Formula	System	Method	Highest occupied eigenvalue aligned to the electrostatic vacuum potential on the atom's side [eV]	LUMO energy referenced to vacuum at the atom-bearing face [eV]
Cr/1T-PtS₂ monolayer with one upper-face S monovacancy (one Cr atom, no substrate)	landing site when arriving from above, periodic 47-atom sheet	HSE06+rVV10 on r2SCAN+rVV10 geometries	-5.98	-5.28